DFT results

When Pd2TiZrSi2 in R3m is calculated with HSE06, the V/N is 17.5 Å3/atom.
When Al4Cu5Ni in P3m1 is calculated with r2SCAN, the length of lattice vector a is 2.668 angstrom, the c lattice constant is 21.02 angstrom, the mass density is 6.207 g cm⁻³ and the mean nearest-neighbour (NN) spacing is 2.549 angstrom.
When SnAg in R-3m is calculated with revTPSS, the V/N is 20.9 Å3/atom.
We ran LDA on CoGeF4 in C2/c (under 3 GPa pressure) and found that its net magnetic moment μ is 0.50 μ_B/atom.